DFT results

Calculations on Ti3VRu (space group R3m) (start: r²SCAN) with G0W0@r2SCAN yield a lifetime of electrons at 2 eV by G0W0 of 5.9 fs, an inelastic mean free path of electrons at 2 eV by G0W0 of 0.8 nm, a lifetime of holes at 2 eV by G0W0 of 4.7 fs, an inelastic mean free path of holes at 2 eV by G0W0 of 0.8 nm and an inelastic mean free path of electrons at 5 eV by G0W0 of 0.5 nm.
Calculations on AuHf2C (space group P63/mmc) with G0W0@r2SCAN yield a lifetime of electrons at 2 eV by G0W0 of 5.2 fs, an inelastic mean free path of electrons at 2 eV by G0W0 of 2.4 nm, an inelastic mean free path of electrons at 5 eV by G0W0 of 0.8 nm, a lifetime of holes at 2 eV by G0W0 of 5.8 fs and an inelastic mean free path of holes at 2 eV by G0W0 of 3.2 nm.
With G0W0@r2SCAN, we obtain for TlTe3 (space group Im-3m) a lifetime of electrons at 2 eV by G0W0 of 4.6 fs, an inelastic mean free path of electrons at 2 eV by G0W0 of 5.3 nm, an inelastic mean free path of electrons at 5 eV by G0W0 of 2.4 nm, a lifetime of holes at 2 eV by G0W0 of 5.5 fs and an inelastic mean free path of holes at 2 eV by G0W0 of 4.8 nm.
Calculations on PoTe (space group Fm-3m) with G0W0@r2SCAN yield a lifetime of electrons at 2 eV by G0W0 of 5.1 fs, an inelastic mean free path of electrons at 2 eV by G0W0 of 6.2 nm, an inelastic mean free path of electrons at 5 eV by G0W0 of 6.2 nm, a lifetime of holes at 2 eV by G0W0 of 6.1 fs and an inelastic mean free path of holes at 2 eV by G0W0 of 6.5 nm.
With G0W0@r2SCAN, we obtain for Zn3Al (space group R-3m) a lifetime of electrons at 2 eV by G0W0 of 15.2 fs, an inelastic mean free path of electrons at 2 eV by G0W0 of 18.0 nm, an inelastic mean free path of electrons at 5 eV by G0W0 of 5.0 nm, a lifetime of holes at 2 eV by G0W0 of 10.9 fs and an inelastic mean free path of holes at 2 eV by G0W0 of 12.9 nm.
With G0W0@r2SCAN, we obtain for Y5AsTe4 (space group I4/mmm) (start: r²SCAN) a lifetime of electrons at 2 eV by G0W0 of 4.4 fs, an inelastic mean free path of electrons at 2 eV by G0W0 of 1.7 nm, a lifetime of holes at 2 eV by G0W0 of 14.0 fs, an inelastic mean free path of holes at 2 eV by G0W0 of 5.7 nm and an inelastic mean free path of electrons at 5 eV by G0W0 of 0.6 nm.
Calculations on NbScTe3 (space group R3m) (start: r²SCAN) with G0W0@r2SCAN yield a lifetime of electrons at 2 eV by G0W0 of 4.0 fs, an inelastic mean free path of electrons at 2 eV by G0W0 of 0.8 nm, a lifetime of holes at 2 eV by G0W0 of 6.7 fs, an inelastic mean free path of holes at 2 eV by G0W0 of 2.6 nm and an inelastic mean free path of electrons at 5 eV by G0W0 of 1.0 nm.
With G0W0@r2SCAN, we obtain for Sc3TeSe (space group P21/m) (start: r²SCAN) a lifetime of electrons at 2 eV by G0W0 of 3.6 fs, an inelastic mean free path of electrons at 2 eV by G0W0 of 0.7 nm and an inelastic mean free path of electrons at 5 eV by G0W0 of 0.3 nm.
With G0W0@r2SCAN, we obtain for TaTi3 (space group Fm-3m) a lifetime of electrons at 2 eV by G0W0 of 3.6 fs, an inelastic mean free path of electrons at 2 eV by G0W0 of 1.6 nm, an inelastic mean free path of electrons at 5 eV by G0W0 of 0.4 nm, a lifetime of holes at 2 eV by G0W0 of 2.1 fs and an inelastic mean free path of holes at 2 eV by G0W0 of 0.7 nm.
Calculations on Al4Ni (space group Imma) (start: r²SCAN) with G0W0@r2SCAN yield a lifetime of electrons at 2 eV by G0W0 of 12.1 fs, an inelastic mean free path of electrons at 2 eV by G0W0 of 10.7 nm, a lifetime of holes at 2 eV by G0W0 of 17.2 fs, an inelastic mean free path of holes at 2 eV by G0W0 of 7.0 nm and an inelastic mean free path of electrons at 5 eV by G0W0 of 2.5 nm.
Calculations on VTa2B2 (space group P4/mbm) (start: r²SCAN) with G0W0@r2SCAN yield a lifetime of electrons at 2 eV by G0W0 of 11.6 fs, an inelastic mean free path of electrons at 2 eV by G0W0 of 4.5 nm, a lifetime of holes at 2 eV by G0W0 of 7.2 fs, an inelastic mean free path of holes at 2 eV by G0W0 of 1.9 nm and an inelastic mean free path of electrons at 5 eV by G0W0 of 0.8 nm.
Calculations on Ge4S5 (space group I4/m) (start: r²SCAN) with G0W0@r2SCAN yield a lifetime of electrons at 2 eV by G0W0 of 14.6 fs, an inelastic mean free path of electrons at 2 eV by G0W0 of 8.4 nm, a lifetime of holes at 2 eV by G0W0 of 6.6 fs, an inelastic mean free path of holes at 2 eV by G0W0 of 2.3 nm and an inelastic mean free path of electrons at 5 eV by G0W0 of 1.6 nm.
With G0W0@r2SCAN, we obtain for Zn2AuMg (space group F-43m) a lifetime of electrons at 2 eV by G0W0 of 14.9 fs, an inelastic mean free path of electrons at 2 eV by G0W0 of 18.9 nm, an inelastic mean free path of electrons at 5 eV by G0W0 of 3.8 nm, a lifetime of holes at 2 eV by G0W0 of 12.5 fs and an inelastic mean free path of holes at 2 eV by G0W0 of 14.8 nm.
Calculations on CuHfSc (space group I4mm) with G0W0@r2SCAN yield a lifetime of electrons at 2 eV by G0W0 of 4.2 fs, an inelastic mean free path of electrons at 2 eV by G0W0 of 1.1 nm, an inelastic mean free path of electrons at 5 eV by G0W0 of 0.3 nm, a lifetime of holes at 2 eV by G0W0 of 2.4 fs and an inelastic mean free path of holes at 2 eV by G0W0 of 0.8 nm.
Calculations on Zr5Sc4 (space group R-3m) (start: r²SCAN) with G0W0@r2SCAN yield a lifetime of electrons at 2 eV by G0W0 of 3.7 fs, an inelastic mean free path of electrons at 2 eV by G0W0 of 0.7 nm, a lifetime of holes at 2 eV by G0W0 of 2.0 fs, an inelastic mean free path of holes at 2 eV by G0W0 of 0.7 nm and an inelastic mean free path of electrons at 5 eV by G0W0 of 0.3 nm.
With G0W0@r2SCAN, we obtain for Mg2SnN (space group P63/mmc) a lifetime of electrons at 2 eV by G0W0 of 7.1 fs, an inelastic mean free path of electrons at 2 eV by G0W0 of 11.7 nm, an inelastic mean free path of electrons at 5 eV by G0W0 of 2.0 nm, a lifetime of holes at 2 eV by G0W0 of 4.9 fs and an inelastic mean free path of holes at 2 eV by G0W0 of 2.7 nm.